{"compound": "cubic In2PdIr", "space_group": "Fm-3m", "method": "r²SCAN", "ΔHf [eV atom⁻¹]": -0.34}
{"compound": "RbIr2B2", "space_group": "I4/mmm", "method": "r²SCAN", "rigidity modulus [GPa]": 42, "Young's modulus E [GPa]": 106}
{"compound": "monoclinic HgCsF4", "space_group": "C2/c", "method": "r2SCAN+rVV10, with HSE06's ε∞", "highest Γ-point phonon frequency including LO–TO splitting [cm⁻¹]": 532, "total hyperbolic bandwidth [cm⁻¹]": 170}
{"compound": "trigonal ReRb3O5", "space_group": "P3_121", "method": "r2SCAN0", "optical dielectric constant": 2.72, "lowest optical phonon frequency at Γ [cm⁻¹]": 31, "highest Γ-point phonon frequency including LO–TO splitting [cm⁻¹]": 932}
{"compound": "OsO3", "space_group": "Pm-3m", "method": "r²SCAN", "magnetic moment per atom [μB per atom]": 0.00}
{"compound": "ScCuGa4", "space_group": "I4/mmm", "system": "(101) surface", "method": "PBEsol", "surface energy [J/m^2]": 1.15}
{"compound": "inverse perovskite SnCa3O", "method": "r²SCAN", "D_calc [g/cm^3]": 3.79, "energy relative to the most stable decomposition products [meV/atom]": -60, "atomisation energy per atom [eV atom⁻¹]": 4.28}
{"compound": "trigonal SrGe3Si4", "space_group": "P-3m1", "method": "r²SCAN", "ΔHf [eV atom⁻¹]": -0.16}
{"compound": "tetragonal AlGa3Mg4", "space_group": "I4/mcm", "method": "r²SCAN", "cell volume per atom [Å^3/atom]": 18.9}
{"compound": "Cu4CdZnO8", "space_group": "I-4m2", "method": "r²SCAN", "rigidity modulus [GPa]": 21, "Young's modulus E [GPa]": 59}
{"compound": "Mn2Fe3Rh3", "space_group": "P-4m2", "system": "start: PBEsol", "method": "G₀W₀@PBEsol", "τe at 2 eV (G₀W₀, PBEsol starting point) [fs]": 2.9, "electron inelastic mean free path at 2 eV (G0W0 on top of PBEsol) [nm]": 0.7, "quasihole lifetime at 2 eV from one-shot GW on top of PBEsol [fs]": 3.2, "PBEsol+G₀W₀ inelastic mean free path (IMFP) of 2 eV holes [nm]": 0.7, "electron inelastic mean free path at 5 eV (G0W0 on top of PBEsol) [nm]": 1.1, "IMFP of majority-spin electrons relative to minority-spin electrons at 2 eV (single-shot GW, PBEsol orbitals)": 29.8}
{"compound": "rhombohedral ZrSc3C3O", "space_group": "R-3m", "method": "r²SCAN", "ΔHf [eV atom⁻¹]": -1.28}